Relaxed structures from a DFT study of an In vacancy near the interface of HfO2 on In-terminated InAs(001)

They can include metastable forms and reference structures, such as a clean host or a free molecule. Learned potentials proposed many of the starting structures, and made any amorphous part.

A periodic cell (As80H4Hf84In95O190, charge +1), relaxed in HSE06:
453
Lattice="12.2171 12.2171 0 -12.2171 12.2171 0 -0.5656 0.4822 28.2393" pbc="T T T"
In 5.71 9.582 0.029
O -11.088 12.921 0.056
In -6.394 15.655 0.208
In 5.941 15.575 0.306
In -3.527 6.932 0.399
In 9.36 11.977 0.44
In -0.498 15.367 0.363
In -3.637 19.097 0.44
In 0.313 2.648 0.49
In -2.882 12.009 0.504
In 3.107 12.58 0.466
In 3.217 6.301 0.6
In 2.73 18.838 0.785
In -9.215 12.265 0.889
As -1.502 8.026 1.581
As -1.582 20.209 1.616
As -4.77 4.944 1.747
As 7.384 10.866 1.734
As 1.445 4.685 1.773
As -4.778 10.787 1.805
As 10.514 13.879 1.815
As 1.182 16.964 1.779
As -4.858 17.144 1.782
As -7.667 8.055 1.88
As 4.344 8.238 1.942
As -1.562 13.7 2.004
As -7.543 13.91 1.998
As 4.564 13.967 2.044
As 1.331 22.889 2.081
In -0.283 6.272 3.128
In 9.013 9.355 3.237
In 2.987 3.212 3.348
In -3.256 3.302 3.256
In -3.135 9.205 3.265
In -3.275 15.457 3.27
In 2.811 15.504 3.333
In -0.328 18.549 3.279
In -6.295 6.356 3.379
In 5.838 6.507 3.361
In 2.58 9.696 3.381
In 0.335 11.924 3.4
In 12.023 12.352 3.411
In -6.154 12.323 3.475
In 6.007 12.304 3.466
In -9.282 9.278 3.562
As 1.276 7.794 4.739
As 1.386 1.704 4.847
As -1.692 4.756 4.8
As -1.686 10.841 4.801
As -1.763 16.973 4.832
As 4.355 17.025 4.846
As 4.406 4.845 4.86
As -4.723 7.832 4.885
As 7.506 7.881 4.856
As 10.452 10.857 4.889
As -4.696 13.95 4.92
As 1.361 13.918 4.859
As 7.487 13.973 4.855
As 1.297 19.93 4.893
As -7.746 10.86 4.993
As 4.388 10.888 4.957
In -0.154 3.238 6.342
In 2.821 6.343 6.335
In -0.212 9.281 6.342
In -0.197 15.446 6.349
In -3.221 6.262 6.357
In 5.946 9.343 6.416
In -9.336 12.411 6.406
In -3.15 12.383 6.378
In 8.971 12.413 6.409
In 2.909 12.474 6.44
In -6.294 15.5 6.365
In 5.904 15.479 6.355
In -3.265 18.51 6.375
In 2.829 18.47 6.448
In -0.194 21.538 6.371
In -6.224 9.318 6.469
As 1.37 10.823 7.849
As -1.668 1.704 7.884
As -4.792 4.788 7.888
As 1.311 4.813 7.904
As -1.713 7.779 7.91
As 4.384 7.811 7.894
As -10.844 10.824 7.888
As -1.659 13.907 7.915
As -7.833 13.976 7.904
As -4.796 17.018 7.916
As -1.719 20.013 7.905
As 4.397 20.008 7.923
As -4.68 10.861 7.954
As 7.473 10.866 7.958
As 4.396 13.999 7.958
As 1.283 16.97 7.96
In -3.214 3.261 9.339
In -3.216 15.478 9.349
In 2.84 3.283 9.424
In 2.881 9.331 9.434
In -0.154 12.306 9.389
In -6.312 12.394 9.37
In 5.892 12.396 9.415
In -0.178 24.546 9.386
In -0.196 6.321 9.487
In 5.876 6.306 9.456
In -9.328 9.314 9.455
In -3.199 9.27 9.491
In 2.834 15.484 9.486
In -0.213 18.543 9.491
In 5.9 18.502 9.464
In -3.22 21.502 9.476
As -4.756 13.948 10.811
As 7.473 13.953 10.818
As -7.774 10.831 10.947
As -10.923 13.913 10.888
As 1.288 13.891 10.921
As -1.793 4.81 10.955
As 4.308 4.843 11.001
As -4.789 7.779 11.031
As 1.345 7.853 11.03
As -1.555 10.713 10.98
As 4.429 10.822 10.963
As -1.799 17.028 10.965
As 4.316 17.063 11.02
As -4.798 20.005 11.023
As 1.336 20.064 11.037
As -1.567 22.935 10.968
In -3.247 12.287 12.171
In 8.973 12.29 12.18
In -6.234 15.528 12.31
In 5.998 15.531 12.319
In -0.276 3.213 12.37
In 2.832 12.35 12.379
In -9.386 12.362 12.355
In -0.284 15.429 12.379
In -3.277 6.285 12.604
In 2.797 6.355 12.628
In -6.27 9.336 12.575
In 5.95 9.339 12.583
In -3.291 18.508 12.601
In 2.794 18.573 12.637
In -0.027 21.57 12.746
In -0.016 9.346 12.753
As -7.733 13.901 13.663
As -1.981 13.92 13.735
As 4.498 13.896 13.659
As 10.245 13.924 13.735
As -4.524 10.831 13.896
As 7.699 10.832 13.903
As 1.245 4.62 14.007
As 1.237 16.84 14.012
As -4.878 16.913 14.119
As 7.349 16.913 14.13
As -1.641 7.675 14.176
As -7.919 7.961 14.18
As 4.301 7.958 14.179
As 1.51 11.047 14.232
As -10.709 11.054 14.214
As -1.65 19.899 14.173
In -6.241 12.367 15.117
In 5.985 12.369 15.124
In -9.146 15.39 15.222
In 3.077 15.392 15.198
In -0.39 0.424 15.298
In -0.393 12.639 15.297
In -0.69 5.554 15.511
In -3.69 14.956 15.485
In 8.538 14.954 15.491
In -0.704 17.779 15.511
In -6.631 18.302 15.483
In 5.587 18.303 15.483
In -2.859 9.513 15.614
In -2.853 21.73 15.631
In -8.997 9.728 15.936
In 3.232 9.725 15.94
O -1.168 10.804 16.029
O -1.166 23.028 16.041
O -2.122 4.14 16.119
O 3.913 4.902 16.062
O -2.133 16.363 16.118
O 3.915 17.112 16.057
O -7.083 10.826 16.22
O 5.144 10.831 16.23
O -5.547 13.912 16.438
O 6.671 13.915 16.447
O -9.531 13.949 16.597
O 2.691 13.956 16.58
O -0.168 1.968 16.802
O -0.171 14.196 16.796
H -3.957 9.314 16.927
H 8.242 9.316 16.923
O -2.824 13.948 17.189
O 9.391 13.944 17.199
O 1.57 9.273 17.303
O 1.559 21.495 17.306
O 5.618 6.332 17.637
O -3.791 6.537 17.65
O -1.296 8.339 17.6
O 5.608 18.541 17.64
O -1.305 20.566 17.613
O -0.434 5.375 17.688
Hf -0.29 10.092 17.713
O -0.444 17.594 17.691
O -3.786 18.756 17.665
Hf -0.292 22.327 17.732
Hf -1.512 3.227 17.821
O -8.107 9.064 17.803
O 4.124 9.064 17.807
Hf -1.521 15.453 17.819
Hf -10.775 13.911 18.033
Hf 1.445 13.93 18.007
Hf 3.862 5.298 18.066
Hf 3.858 17.501 18.06
Hf -6.557 10.371 18.171
Hf 5.677 10.371 18.177
O -11.442 11.947 18.323
O 0.789 11.951 18.28
Hf -6.389 14.04 18.266
Hf 5.839 14.04 18.274
O -7.525 15.591 18.313
O 4.676 15.574 18.32
Hf -1.989 6.713 18.493
O -4.694 11.397 18.513
O 7.53 11.397 18.529
O -7.318 12.295 18.492
O 4.91 12.297 18.507
Hf -1.986 18.944 18.511
O 2.274 3.931 18.553
O -2.107 10.907 18.608
O 10.111 10.904 18.626
O 2.264 16.128 18.552
O 2.286 6.548 18.69
O 2.28 18.75 18.696
Hf -3.153 12.719 18.782
Hf 9.068 12.72 18.805
Hf -5.144 6.813 18.981
O -5.321 8.889 18.972
O 6.908 8.888 18.989
Hf -5.144 19.033 18.988
O -2.478 4.589 19.14
Hf 2.572 8.681 19.073
Hf 2.559 20.907 19.074
O 0.099 3.099 19.208
O 0.09 15.321 19.205
O -2.484 16.8 19.155
O -4.674 14.249 19.258
O 7.542 14.242 19.282
Hf 0.768 5.162 19.434
Hf 0.759 17.39 19.433
O 0.46 9.624 19.661
Hf -3.594 9.962 19.699
Hf 8.633 9.966 19.731
O -9.607 13.537 19.672
O 2.573 13.497 19.672
O -2.202 14.335 19.652
O 10.023 14.339 19.651
O 0.451 21.822 19.675
O -9.334 10.595 19.757
O 2.906 10.587 19.767
O -3.21 7.788 19.853
O -3.207 19.999 19.877
O 4.346 5.139 20.045
O -0.48 6.85 19.976
O 4.323 17.332 20.04
O -0.478 19.057 19.993
O -4.989 5.08 20.068
O -4.985 17.3 20.089
O -7.913 7.923 20.188
O 4.317 7.926 20.192
O -6.898 10.463 20.235
O 5.342 10.465 20.243
Hf -8.743 15.449 20.228
Hf 3.447 15.446 20.23
Hf 1.22 11.524 20.331
Hf -3.764 15.711 20.315
Hf 8.467 15.726 20.317
Hf -11.025 11.483 20.406
O -7.171 14.119 20.425
O 5.017 14.122 20.443
Hf -8.004 12.138 20.451
Hf 4.234 12.128 20.462
O -0.494 12.531 20.577
O 11.724 12.528 20.624
O 8.989 11.846 20.749
O -3.24 11.856 20.729
O 2.13 4.907 20.989
O 2.111 17.109 20.994
Hf -0.702 2.393 21.119
O 1.81 7.852 21.112
Hf -0.692 14.601 21.096
O 1.811 20.073 21.113
Hf -0.088 8.403 21.235
O -2.01 9.542 21.225
Hf -0.082 20.636 21.273
O -2.016 21.75 21.258
O -0.297 4.549 21.424
Hf 3.443 6.515 21.42
O -5.358 7.317 21.448
O -0.306 16.741 21.438
Hf 3.424 18.725 21.402
Hf -6.63 8.907 21.487
Hf 5.6 8.913 21.497
O -5.352 19.529 21.469
O -4.569 9.776 21.676
O 7.655 9.766 21.71
O 1.195 2.512 21.849
O -9.6 12.174 21.811
O 2.622 12.173 21.821
O 1.216 14.741 21.828
O -6.438 12.353 21.902
O 5.782 12.357 21.915
O -2.511 3.281 21.985
O -3.36 5.874 22.048
Hf -3.364 7.966 22.007
Hf -1.666 11.521 22.04
O -5.247 15.512 22.019
O -2.515 15.45 22.005
O 6.95 15.511 22.015
Hf -3.357 20.181 22.028
O 0.399 10.457 22.14
Hf 10.546 11.526 22.104
O -3.354 18.077 22.076
O 0.374 22.642 22.175
Hf -5.337 5.318 22.293
O -8.51 15.127 22.271
O 3.694 15.125 22.306
Hf -5.334 17.529 22.285
O -7.235 17.818 22.505
O 4.97 17.821 22.463
Hf -6.728 14.183 22.596
Hf 5.503 14.196 22.592
O -1.124 1.202 22.71
O -1.386 7.457 22.654
O -1.057 13.392 22.7
O -1.371 19.652 22.673
Hf -1.677 5.122 22.837
O -7.995 8.028 22.787
O 4.211 8.056 22.771
Hf -1.672 17.321 22.836
Hf 1.391 4.467 22.878
Hf 1.401 16.664 22.901
Hf -5.098 11.407 23.125
O -6.658 10.101 23.223
O 5.559 10.105 23.239
Hf 7.125 11.412 23.18
Hf -9.914 13.656 23.23
Hf 2.318 13.668 23.187
O 2.723 5.87 23.327
O 2.716 18.074 23.306
O -3.195 12.233 23.413
O 9.001 12.249 23.448
O 0.079 5.627 23.887
Hf -2.46 14.185 23.909
O 0.071 17.819 23.871
O -3.651 8.116 23.965
O -1.384 10.644 23.995
O -8.116 13.253 24.045
Hf 9.795 14.18 24.028
O -3.615 20.281 23.992
O -5.478 13.325 24.068
O 4.039 13.258 24.119
O 6.654 13.285 24.093
O -1.393 22.839 24.061
O -1.199 3.543 24.178
Hf 0.723 10.545 24.223
O -1.163 15.713 24.172
O 1.834 3.148 24.296
O -5.452 5.402 24.302
O -11.278 12.619 24.299
O -5.403 17.558 24.337
Hf 4.563 6.099 24.436
O 1.042 12.624 24.373
O 1.759 15.318 24.389
Hf 4.563 18.379 24.378
Hf 0.701 22.798 24.377
O 0.328 8.601 24.607
Hf -7.983 9.244 24.558
Hf 4.267 9.195 24.556
O -2.435 5.794 24.658
O 2.714 10.513 24.679
O -9.487 10.592 24.707
O -2.404 17.941 24.709
O 0.359 20.789 24.725
Hf -1.69 7.853 24.817
Hf -1.645 20.042 24.83
O -4.504 10.592 24.944
O -3.818 15.265 24.94
O 8.3 15.265 24.87
O 5.794 7.814 25.033
O 7.727 10.548 24.988
O -6.486 7.829 25.065
O 3.273 7.554 25.273
O 3.167 19.849 25.257
O -1.589 13.182 25.448
O 4.145 16.754 25.367
O 10.633 13.16 25.529
O -8.086 16.735 25.456
Hf -2.633 11.233 25.55
Hf -4.789 8.634 25.728
Hf 7.477 8.601 25.749
Hf 9.594 11.221 25.659
Hf -0.658 16.993 25.74
Hf -0.727 4.808 25.794
Hf -4.016 4.909 25.881
Hf 1.338 7.265 25.873
Hf 3.918 12.169 25.944
Hf -4.048 17.126 25.867
O -2.572 9.229 26.023
Hf -8.313 12.224 25.972
Hf -5.208 14.035 25.97
Hf 6.958 14.054 25.964
O -7.185 10.392 26.054
O 5.006 10.409 26.063
Hf 0.321 13.342 26.144
Hf 1.335 19.558 26.105
O -2.535 21.356 26.056
Hf 2.518 3.61 26.238
O -0.718 6.848 26.23
O 0.118 11.113 26.201
O 1.34 17.491 26.212
O 1.37 5.293 26.267
Hf -11.856 13.197 26.283
O -9.806 13.621 26.29
Hf 2.619 15.932 26.276
O -0.691 18.999 26.252
O 0.235 23.327 26.33
O 0.198 3.095 26.621
O -4.155 6.816 26.591
O 8.223 12.755 26.642
O -6.917 13.413 26.636
O 2.414 13.716 26.577
O -4.146 18.989 26.634
O -3.96 12.71 26.692
O 5.254 13.382 26.679
O 0.104 15.258 26.824
O -2.339 4.437 26.898
O -5.362 15.872 26.96
O 6.834 15.865 26.967
O -2.242 16.668 27.035
H 2.843 18.894 27.444
O 1.596 8.02 27.566
O -5.284 8.937 27.671
O 6.887 8.894 27.682
O 10.107 11.213 27.666
O -1.918 11.388 27.664
O 0.992 20.675 27.723
O 3.423 11.456 27.82
O -8.678 11.513 27.86
As -0.232 10.917 27.954
O -8.926 15.928 27.988
O 3.44 16.254 27.984
H 4.151 6.128 28.121
O 0.442 12.629 28.147
In -6.997 10.149 28.236
In -0.394 22.261 28.203

A periodic cell (As80H4Hf84In95O190, net moment 1 μB), relaxed in HSE06:
453
Lattice="12.2171 12.2171 0 -12.2171 12.2171 0 -0.5656 0.4822 28.2393" pbc="T T T"
In -6.434 9.664 0
O 1.081 12.218 0.012
O -11.084 12.913 0.054
In -6.414 15.68 0.166
In -0.512 15.377 0.325
In 5.936 15.591 0.296
In -3.5 6.966 0.374
In 9.367 11.974 0.422
In -3.632 19.112 0.414
In 0.322 2.639 0.489
In 3.163 12.597 0.47
In 3.27 6.215 0.598
As 0.188 10.69 0.646
In -3.045 12.073 0.62
In 2.712 18.818 0.779
In -9.207 12.267 0.883
As -1.508 8.052 1.627
As -1.579 20.204 1.609
As -4.759 4.964 1.727
As 7.402 10.86 1.729
As -4.876 17.166 1.749
As 1.454 4.667 1.784
As 10.516 13.875 1.807
As 1.166 16.942 1.774
As -7.684 8.037 1.873
As 4.482 8.13 1.887
As -4.857 10.751 1.892
As -7.541 13.918 1.994
As -1.817 13.915 1.971
As 4.604 13.978 2.055
As 1.333 22.886 2.068
In -0.264 6.275 3.131
In -0.158 12.033 3.108
In -3.258 3.31 3.237
In 9.016 9.342 3.235
In -3.188 9.169 3.313
In 2.77 9.534 3.319
In 2.778 15.449 3.316
In -3.395 15.577 3.321
In -0.343 18.53 3.272
In 2.99 3.194 3.362
In -6.325 6.32 3.365
In 5.887 6.462 3.381
In 12.022 12.344 3.402
In -6.209 12.333 3.519
In 6.039 12.306 3.461
In 2.922 21.483 3.555
As 1.298 7.794 4.731
As 1.266 13.768 4.696
As -1.691 4.756 4.791
As -1.768 10.82 4.842
As 4.32 16.984 4.833
As 1.378 1.693 4.855
As 4.404 4.836 4.872
As -4.776 7.784 4.906
As 7.527 7.867 4.873
As 10.455 10.848 4.886
As 4.428 10.866 4.938
As -4.733 13.963 4.947
As 7.506 13.976 4.856
As -1.774 16.981 4.856
As 1.285 19.914 4.887
As -7.783 10.845 5.018
In -0.161 3.236 6.339
In 2.817 6.333 6.345
In -0.202 9.29 6.316
In 2.847 12.42 6.346
In -0.194 15.361 6.268
In 5.888 15.458 6.342
In -3.232 6.24 6.359
In 5.97 9.336 6.425
In -9.362 12.402 6.428
In -3.205 12.379 6.407
In 8.98 12.409 6.409
In -6.32 15.495 6.399
In 2.812 18.443 6.438
In -3.251 18.513 6.411
In -0.196 21.528 6.369
In -6.254 9.299 6.48
As 1.363 10.808 7.846
As -1.668 1.7 7.889
As 1.304 4.805 7.909
As -1.714 7.777 7.886
As 4.389 7.806 7.893
As -1.667 13.893 7.903
As -7.857 13.966 7.927
As 4.346 13.953 7.889
As 1.259 16.914 7.913
As -4.8 17.014 7.93
As 7.409 16.981 7.885
As -1.709 20.016 7.926
As 4.371 19.982 7.927
As 1.357 23.027 7.905
As -4.717 10.843 7.973
As 7.486 10.863 7.965
In -3.226 3.247 9.341
In -3.213 15.47 9.348
In 2.824 3.279 9.441
In 2.882 9.321 9.432
In -0.164 12.296 9.382
In -6.334 12.383 9.389
In 5.866 12.39 9.381
In 2.828 15.458 9.45
In -0.187 24.543 9.396
In -0.209 6.319 9.479
In 5.874 6.305 9.465
In -3.204 9.255 9.481
In -0.207 18.506 9.473
In 5.892 18.485 9.461
In -3.214 21.503 9.493
In 2.877 21.512 9.463
As -4.757 13.938 10.807
As 7.448 13.939 10.806
As 1.283 1.691 10.901
As -1.802 4.803 10.95
As 1.289 13.878 10.908
As 4.302 4.841 11.005
As -4.795 7.767 11.025
As 1.34 7.844 11.024
As -1.561 10.699 10.972
As -7.789 10.815 10.959
As 4.429 10.817 10.956
As -1.797 17.016 10.966
As 4.303 17.038 11.002
As -4.798 20.004 11.03
As 1.327 20.038 11.035
As -1.572 22.939 10.985
In -3.251 12.273 12.17
In 8.952 12.287 12.186
In -6.237 15.52 12.305
In 5.987 15.521 12.318
In -0.287 3.213 12.377
In 2.837 12.347 12.375
In -9.394 12.355 12.363
In -0.275 15.416 12.374
In -3.285 6.275 12.602
In 2.791 6.35 12.632
In -6.269 9.327 12.579
In 5.952 9.342 12.588
In -3.286 18.506 12.6
In 2.798 18.556 12.631
In -0.014 9.343 12.749
In -0.027 21.563 12.745
As -7.732 13.893 13.66
As -1.976 13.91 13.722
As 4.492 13.892 13.669
As 10.231 13.924 13.736
As -4.519 10.817 13.901
As 7.701 10.824 13.918
As 1.241 4.614 14.013
As 1.245 16.827 14.008
As -4.884 16.916 14.11
As 7.342 16.907 14.126
As -1.636 7.662 14.162
As -7.923 7.952 14.177
As 4.299 7.955 14.177
As -10.717 11.049 14.218
As 1.518 11.041 14.223
As -1.647 19.898 14.173
In -6.235 12.361 15.115
In 5.985 12.367 15.131
In -9.141 15.386 15.222
In 3.08 15.39 15.219
In -0.395 0.43 15.302
In -0.386 12.633 15.287
In -0.693 5.552 15.52
In -3.678 14.974 15.462
In 8.532 14.953 15.501
In -0.685 17.786 15.506
In -6.631 18.303 15.488
In 5.588 18.303 15.488
In -2.838 9.489 15.622
In -2.836 21.717 15.657
In -8.999 9.726 15.938
In 3.235 9.719 15.945
O -1.135 10.775 15.991
O -1.163 23.034 16.048
O -2.125 4.136 16.122
O 3.915 4.899 16.062
O -2.116 16.373 16.097
O 3.915 17.118 16.062
O -7.095 10.829 16.215
O 5.141 10.828 16.232
O -5.554 13.912 16.425
O 6.671 13.917 16.45
O 2.691 13.948 16.589
O -9.526 13.951 16.601
O -0.161 1.971 16.804
O -0.169 14.182 16.788
H -3.96 9.273 16.907
H 8.232 9.319 16.926
O -2.82 13.972 17.148
O 9.395 13.941 17.201
O 1.579 9.254 17.298
O 1.562 21.506 17.309
O 5.619 6.329 17.639
O -1.288 8.322 17.588
O 5.617 18.547 17.638
O -1.31 20.577 17.599
O -0.431 5.366 17.692
O -3.785 6.532 17.652
Hf -0.281 10.084 17.701
O -0.437 17.605 17.685
O -3.786 18.763 17.662
Hf -0.284 22.337 17.741
Hf -1.51 3.227 17.827
O -8.104 9.06 17.799
O 4.125 9.062 17.812
Hf -1.512 15.458 17.806
Hf -10.768 13.921 18.04
Hf 1.439 13.902 18.015
Hf 3.862 5.293 18.07
Hf 3.862 17.514 18.07
Hf -6.557 10.376 18.169
Hf 5.673 10.371 18.184
O 0.795 11.93 18.277
O -11.437 11.956 18.329
Hf -6.387 14.033 18.257
Hf 5.832 14.045 18.281
O -7.521 15.587 18.316
O 4.68 15.584 18.317
O -4.694 11.393 18.44
Hf -1.986 6.711 18.505
O -2.105 10.883 18.524
O 7.528 11.397 18.535
O -7.322 12.295 18.497
O 4.909 12.298 18.506
Hf -1.981 18.949 18.503
O 2.277 3.924 18.556
O 10.11 10.908 18.63
O 2.271 16.15 18.557
O 2.287 6.541 18.697
Hf -3.151 12.709 18.724
O 2.288 18.769 18.694
Hf 9.065 12.722 18.811
Hf -5.136 6.82 18.985
O -5.315 8.892 18.958
O 6.906 8.889 18.991
Hf -5.142 19.033 18.991
O -2.477 4.586 19.142
Hf 2.569 8.679 19.079
O -2.481 16.802 19.138
Hf 2.571 20.912 19.082
O 0.099 3.099 19.214
O -4.666 14.24 19.233
O 0.101 15.32 19.187
O 7.541 14.244 19.281
Hf 0.768 5.163 19.444
Hf 0.765 17.396 19.434
O -2.194 14.331 19.615
O 0.462 9.61 19.659
Hf -3.579 9.957 19.665
Hf 8.63 9.969 19.735
O -9.604 13.538 19.682
O 2.593 13.516 19.665
O 10.023 14.337 19.656
O 0.455 21.832 19.677
O -9.321 10.601 19.765
O 2.895 10.593 19.762
O -3.213 7.777 19.856
O -3.204 20.003 19.87
O 4.35 5.137 20.044
O -0.48 6.848 19.986
O 4.336 17.346 20.043
O -0.476 19.075 19.981
O -4.98 5.091 20.078
O -4.981 17.289 20.078
O -7.901 7.947 20.201
O 4.313 7.924 20.189
O -6.873 10.476 20.237
O 5.328 10.465 20.244
Hf -8.727 15.442 20.231
Hf 3.443 15.453 20.235
Hf -3.755 15.697 20.295
Hf 8.463 15.727 20.32
Hf -11.012 11.492 20.412
Hf 1.199 11.492 20.365
O -7.154 14.113 20.428
O 5.02 14.128 20.438
Hf -7.983 12.142 20.468
Hf 4.218 12.134 20.459
O -0.487 12.552 20.544
O -3.204 11.829 20.598
O 11.732 12.53 20.636
O 8.988 11.85 20.755
O 2.133 4.894 20.991
O 2.125 17.142 20.991
Hf -0.706 2.397 21.126
O 1.809 7.853 21.113
Hf -0.677 14.599 21.081
O 1.816 20.083 21.116
O -2.003 9.541 21.188
Hf -0.093 8.416 21.259
Hf -0.077 20.643 21.272
O -2.018 21.754 21.259
O -0.297 4.55 21.427
Hf 3.438 6.513 21.417
O -0.294 16.76 21.405
Hf 3.444 18.746 21.411
O -5.352 7.331 21.46
Hf -6.6 8.934 21.506
Hf 5.593 8.913 21.496
O -5.356 19.526 21.452
O -4.544 9.789 21.67
O 7.647 9.765 21.71
O -9.588 12.172 21.821
O 2.604 12.179 21.814
O 1.242 14.77 21.796
O 1.189 2.507 21.862
O -6.445 12.346 21.949
O 5.775 12.359 21.906
O -2.515 3.296 21.982
Hf -3.359 7.998 22.019
Hf -1.699 11.545 22.008
O -5.235 15.501 22.022
O -2.494 15.451 21.966
O 6.949 15.52 22.014
Hf -3.36 20.177 22.019
O -3.361 5.899 22.067
Hf 10.548 11.527 22.11
O -3.357 18.077 22.064
O 0.354 10.468 22.152
O 0.383 22.642 22.177
Hf -5.33 5.329 22.299
O -8.499 15.109 22.272
O 3.704 15.137 22.303
Hf -5.335 17.519 22.272
O -7.235 17.821 22.5
O 4.979 17.837 22.476
Hf -6.715 14.173 22.619
Hf 5.499 14.199 22.584
O -1.145 1.209 22.71
O -1.386 7.474 22.67
O -0.985 13.392 22.706
O -1.373 19.655 22.662
Hf -1.681 5.133 22.84
O -7.986 8.052 22.796
O 4.198 8.055 22.764
Hf -1.661 17.329 22.809
Hf 1.384 4.466 22.88
Hf 1.414 16.69 22.89
O -3.268 12.41 23.104
O 5.537 10.11 23.233
Hf -5.062 11.437 23.23
Hf 7.111 11.412 23.175
Hf -9.91 13.653 23.235
Hf 2.298 13.681 23.187
O 2.723 5.861 23.319
O -6.602 10.077 23.265
O 2.728 18.095 23.314
O 8.997 12.238 23.463
O 0.075 5.627 23.889
Hf -2.454 14.176 23.868
O 0.076 17.839 23.857
O -3.644 8.143 23.989
O -1.519 10.693 23.966
Hf 9.787 14.18 24.044
O -3.622 20.275 23.98
O -8.117 13.264 24.066
O -5.503 13.301 24.14
O 4.029 13.252 24.095
O 6.655 13.291 24.082
O -1.159 15.732 24.119
O -1.38 22.845 24.062
O -1.203 3.541 24.177
O 1.835 3.147 24.297
O -5.453 5.405 24.312
Hf 0.599 10.596 24.313
O -11.283 12.615 24.293
O -5.403 17.559 24.322
Hf 4.553 6.111 24.43
O 1.079 12.653 24.429
O 1.793 15.354 24.36
Hf 4.576 18.382 24.399
Hf 0.719 22.79 24.378
Hf 4.213 9.21 24.543
Hf -7.965 9.242 24.569
O -2.438 5.79 24.666
O 0.275 8.62 24.661
O 2.644 10.501 24.726
O -9.47 10.595 24.717
O -2.407 17.94 24.685
O 0.361 20.783 24.721
Hf -1.644 20.026 24.822
Hf -1.705 7.848 24.861
O -3.816 15.243 24.936
O 8.296 15.275 24.874
O 5.763 7.821 25.023
O 7.715 10.538 24.976
O -4.348 10.657 24.981
O -6.471 7.842 25.095
O 3.246 7.556 25.261
O 3.176 19.851 25.273
O 4.138 16.764 25.39
O -1.652 13.232 25.459
O 10.634 13.157 25.535
O -8.086 16.753 25.476
Hf 9.584 11.21 25.64
Hf 7.46 8.59 25.718
Hf -4.773 8.712 25.723
Hf -0.662 16.967 25.712
Hf -0.728 4.801 25.796
Hf -2.392 11.208 25.843
Hf -4.045 17.117 25.845
Hf -4.02 4.927 25.889
Hf 1.32 7.282 25.91
Hf 3.882 12.172 25.924
O -7.137 10.413 26.049
O 4.99 10.418 26.029
Hf -8.282 12.242 25.978
Hf -5.159 14.013 26.018
Hf 6.947 14.06 25.958
O -2.534 21.35 26.038
O -2.548 9.185 26.135
O -0.2 11.185 26.098
Hf 1.332 19.538 26.094
Hf 2.515 3.613 26.231
Hf 0.273 13.224 26.223
O 1.328 17.47 26.211
O -0.693 18.981 26.239
O 1.372 5.295 26.26
O -0.721 6.824 26.259
Hf -11.851 13.188 26.278
O -9.801 13.614 26.286
Hf 2.602 15.907 26.271
O 0.258 23.322 26.332
O 0.202 3.09 26.62
O -4.154 6.844 26.581
O 8.209 12.753 26.634
O 5.23 13.4 26.639
O 2.392 13.698 26.586
O -4.163 18.983 26.617
O -6.895 13.428 26.67
O -3.936 12.682 26.782
O 0.063 15.231 26.812
O -2.343 4.435 26.902
O -5.354 15.874 26.962
O 6.831 15.871 26.968
O -2.255 16.682 27.004
H 2.832 18.867 27.444
O 1.64 7.959 27.619
O 10.11 11.207 27.649
O 6.904 8.912 27.655
O -5.26 8.979 27.681
O 0.984 20.657 27.713
O 3.485 11.467 27.834
O -8.669 11.508 27.858
O -1.93 11.522 28.022
O -8.956 15.89 27.997
O 3.426 16.225 27.985
H 4.204 6.03 28.093
In 5.168 10.084 28.232
In -0.389 22.256 28.186
